Simulation summary

crystal & system & theory & remark & result \\
\hline
Si3Ge (P-4m2) with Te on 3.12% of the Ge sites (3.8×10²⁰ cm⁻³) & ordered alloy, periodic array of neutral dopants, at the undoped r2SCAN lattice, no spin-orbit coupling & LAK on r²SCAN geometries & the same calculation in HSE06 missed its lab check & optical effective mass (undoped host with as many electrons in rigid bands) 0.456 m_e; unscreened plasma energy (undoped host with as many electrons in rigid bands) 1.51 eV \\
anatase TiO2:Cl (I41/amd) with Cl_O on 1.56% of O sites, 9.1×10²⁰ cm⁻³ & neutral dopant array, unrelaxed cell (undoped r2SCAN lattice), site symmetry m, SOC off & TASK on r²SCAN geometries & the same calculation in HSE06 missed its lab check; another form is close in energy, and other methods may prefer it & optical effective mass (undoped host with as many electrons in rigid bands) 0.911 m_e; unscreened plasma energy (undoped host with as many electrons in rigid bands) 1.18 eV \\
heavily Be-doped InAlP2 (P-4m2) with 6.25% substitution on the Al sublattice (6.8×10²⁰ cm⁻³) & ordered alloy, neutral dopants in a periodic supercell, undoped r2SCAN lattice parameters, without SOC & r2SCAN & the same calculation in HSE06 missed its lab check & optical effective mass (undoped host with as many holes in rigid bands) 0.661 m_e; unscreened plasma energy (undoped host with as many holes in rigid bands) 1.19 eV \\
4H-SiC (P63mc) with Be on 2.78% of the Si sites (1.3×10²¹ cm⁻³) & periodic array of neutral dopants, site beside 4 C (hexagonal), at the undoped r2SCAN lattice, site symmetry 3m, no spin-orbit coupling & TASK on r²SCAN geometries & the same calculation in HSE06 missed its lab check; another form is close in energy, and other methods may prefer it & optical effective mass (undoped host with as many holes in rigid bands) 1.07 m_e; unscreened plasma energy (undoped host with as many holes in rigid bands) 1.86 eV \\
α-Ga2O3 (R-3c) with H on 2.08% of the O sites (1.3×10²¹ cm⁻³) & periodic array of neutral dopants, at the undoped r2SCAN lattice, no spin-orbit coupling & r2SCAN & the same calculation in HSE06 missed its lab check & optical effective mass (undoped host with as many electrons in rigid bands) 0.438 m_e; unscreened plasma energy (undoped host with as many electrons in rigid bands) 2.02 eV \\
GaP (F-43m) with Mg on 1.56% of the Ga sites (3.9×10²⁰ cm⁻³) & periodic array of neutral dopants, at the undoped r2SCAN lattice, no spin-orbit coupling & r2SCAN & the same calculation in HSE06 missed its lab check & optical effective mass (undoped host with as many holes in rigid bands) 0.440 m_e; unscreened plasma energy (undoped host with as many holes in rigid bands) 1.10 eV \\
anatase TiO2 (I41/amd) doped with F on 3.12% of the O sites (1.8×10²¹ cm⁻³) & without spin-orbit coupling, periodic arrangement of neutral dopant atoms, undoped bulk r2SCAN cell dimensions & TASK on r²SCAN geometries & the same calculation in HSE06 missed its lab check & optical effective mass (undoped host with as many electrons in rigid bands) 1.13 m_e; unscreened plasma energy (undoped host with as many electrons in rigid bands) 1.50 eV \\
tungsten-doped cubic SrTiO3 (space group Pm-3m), 3.7% Ti-site substitution, 6.2×10²⁰ cm⁻³ & without spin-orbit coupling, periodic arrangement of neutral dopant atoms, undoped bulk r2SCAN cell dimensions & TASK on r²SCAN geometries & the same calculation in HSE06 missed its lab check & optical effective mass (undoped host with as many electrons in rigid bands) 0.774 m_e; unscreened plasma energy (undoped host with as many electrons in rigid bands) 1.49 eV \\
GaP (F-43m) with a substitutional zinc concentration of 1.5×10²¹ cm⁻³ (6.25% of the gallium sublattice) & without spin-orbit coupling, periodic arrangement of neutral dopant atoms, undoped bulk r2SCAN cell dimensions & HSE06 on r²SCAN geometries & this method missed its lab check & optical effective mass (undoped host with as many holes in rigid bands) 0.475 m_e; unscreened plasma energy (undoped host with as many holes in rigid bands) 2.12 eV \\
P-4m2 InAlP2 doped with 1.4×10²¹ cm⁻³ Si (12.5% of the In sites) & ordered alloy, neutral dopants in a periodic supercell, undoped r2SCAN lattice parameters, without SOC & r2SCAN & the same calculation in HSE06 missed its lab check; the sampled k-points may miss some valleys & optical effective mass (undoped host with as many electrons in jellium) 0.445 m_e; unscreened plasma energy (undoped host with as many electrons in jellium) 2.05 eV \\
P-site-doped AlP (F-43m) with 7.6×10²⁰ Te atoms per cm³ (3.12% of that sublattice) & without spin-orbit coupling, periodic arrangement of neutral dopant atoms, undoped bulk r2SCAN cell dimensions & r2SCAN & the same calculation in HSE06 missed its lab check & optical effective mass (undoped host with as many electrons in rigid bands) 0.422 m_e; unscreened plasma energy (undoped host with as many electrons in rigid bands) 1.58 eV \\
As-substituted diamond (Fd-3m, As/(As+C) = 1.56%, As content 2.8×10²¹ cm⁻³) & without spin-orbit coupling, periodic arrangement of neutral dopant atoms, undoped bulk r2SCAN cell dimensions & TASK on r²SCAN geometries & the same calculation in HSE06 missed its lab check & optical effective mass (undoped host with as many electrons in rigid bands) 0.403 m_e; unscreened plasma energy (undoped host with as many electrons in rigid bands) 3.08 eV \\
As-site-doped BAs (F-43m) with 5.7×10²⁰ S atoms per cm³ (1.56% of that sublattice) & without spin-orbit coupling, periodic arrangement of neutral dopant atoms, undoped bulk r2SCAN cell dimensions & TASK on r²SCAN geometries & the same calculation in HSE06 missed its lab check & optical effective mass (undoped host with as many electrons in rigid bands) 0.312 m_e; unscreened plasma energy (undoped host with as many electrons in rigid bands) 1.59 eV \\
Al-site-doped AlSb (F-43m) with 2.7×10²⁰ Mg atoms per cm³ (1.56% of that sublattice) & periodic dopant array, charge state q = 0, cell fixed to the undoped r2SCAN+rVV10 lattice, no SOC & LAK on r²SCAN geometries & the same calculation in HSE06 missed its lab check & optical effective mass (undoped host with as many holes in rigid bands) 0.405 m_e; unscreened plasma energy (undoped host with as many holes in rigid bands) 0.954 eV \\
AlP (F-43m) with a substitutional tellurium concentration of 1.5×10²¹ cm⁻³ (6.25% of the phosphorus sublattice) & without spin-orbit coupling, periodic arrangement of neutral dopant atoms, undoped bulk r2SCAN cell dimensions & HSE06 on r²SCAN geometries & this method missed its lab check & optical effective mass (undoped host with as many electrons in rigid bands) 0.444 m_e; unscreened plasma energy (undoped host with as many electrons in rigid bands) 2.17 eV \\
AlP (F-43m) with Se on 3.12% of the P sites (7.6×10²⁰ cm⁻³) & periodic array of neutral dopants, at the undoped r2SCAN lattice, no spin-orbit coupling & r2SCAN & the same calculation in HSE06 missed its lab check & optical effective mass (undoped host with as many electrons in rigid bands) 0.422 m_e; unscreened plasma energy (undoped host with as many electrons in rigid bands) 1.58 eV \\